First-principles data

TiVSn2S8 in C2/m by GGA-PBEsol → enthalpy of formation -0.71 eV per atom